r2SCAN+U predicts that tetragonal CuSrO₂ has a theoretical density of 5.76 g/cm3 and an energy above the convex hull of competing phases of 11 meV/atom. In experiments on CuSrO2 (Cmcm), the density is 5.32 g/cm³ (single crystal, X-ray density).

r2SCAN meta-GGA gives tetragonal VSb₂O₄ in P4₂/mbc a theoretical density of 5.79 g/cm3, an energy above the convex hull of competing phases of 107 meV/atom, a cohesive energy of 4.72 eV per atom and a N(EF) of 0.12 per eV per atom.

r2SCAN meta-GGA predicts that orthorhombic In₄YN₅ in Pnma has a theoretical density of 6.56 g/cm3, an energy above the convex hull of competing phases of 162 meV/atom and a cohesive energy of 4.08 eV per atom.

r2SCAN meta-GGA gives tetragonal Al₁₄CuFe₇ in P4/mmm a theoretical density of 4.99 g/cm3, an energy above the convex hull of competing phases of 4 meV/atom, a cohesive energy of 4.20 eV per atom and a N(EF) of 0.10 per eV per atom.

r2SCAN+rVV10 gives Cr2Ga in P-3m1 a theoretical density of 7.17 g/cm3, an energy above the convex hull of competing phases of 40 meV/atom, a cohesive energy of 3.56 eV per atom and a N(EF) of 0.22 per eV per atom.

r2SCAN meta-GGA predicts that monoclinic VTiAgO₅ in P2₁/c has a theoretical density of 4.68 g/cm3, an energy above the convex hull of competing phases of 23 meV/atom and a cohesive energy of 5.69 eV per atom.

r2SCAN meta-GGA predicts that ThScAu2InSn in I-4 has a theoretical density of 9.96 g/cm3, an energy above the convex hull of competing phases of 44 meV/atom and a cohesive energy of 4.49 eV per atom.

optB86b-vdW gives monoclinic PdBe₂I₆ in C2/m a theoretical density of 4.81 g/cm3 and an energy above the convex hull of competing phases of 27 meV/atom.

r2SCAN+U predicts that cubic Ge₃MoO₆ in Ia-3 has a theoretical density of 5.28 g/cm3 and an energy above the convex hull of competing phases of 155 meV/atom.

DFT (PBEsol) gives rhombohedral Al₂Ru₃MnZr₆O₂ in R-3m a theoretical density of 7.78 g/cm3, an energy above the convex hull of competing phases of 8 meV/atom and a N(EF) of 0.64 per eV per atom.

r2SCAN meta-GGA predicts that WCu3 in P1 has a theoretical density of 12.25 g/cm3, an energy above the convex hull of competing phases of 57 meV/atom, a cohesive energy of 4.86 eV per atom and a N(EF) of 0.34 per eV per atom.

r2SCAN meta-GGA predicts that CaIr2O5 in P2/m has a theoretical density of 9.17 g/cm3, an energy above the convex hull of competing phases of 45 meV/atom, a cohesive energy of 5.32 eV per atom and a N(EF) of 0.39 per eV per atom.

r2SCAN+U gives α-calcium chromite a theoretical density of 4.22 g/cm3 and an energy above the convex hull of competing phases of 11 meV/atom. In the lab, CaCr2O4 (β, Pnma) shows a density of 4.87 g/cm³.

DFT (PBEsol) gives tetragonal OsCoTi₃ in I4mm a theoretical density of 9.31 g/cm3, an energy above the convex hull of competing phases of 2 meV/atom and a N(EF) of 0.51 per eV per atom.

r2SCAN+rVV10 predicts that orthorhombic Pd₃NbTe₃ in Pmma has a theoretical density of 8.49 g/cm3, an energy above the convex hull of competing phases of 131 meV/atom, a cohesive energy of 4.28 eV per atom and a N(EF) of 0.44 per eV per atom.

r2SCAN+rVV10 predicts that triclinic Au₂CmBr₅ in P-1 has a theoretical density of 7.02 g/cm3, an energy above the convex hull of competing phases of 31 meV/atom and a cohesive energy of 3.45 eV per atom.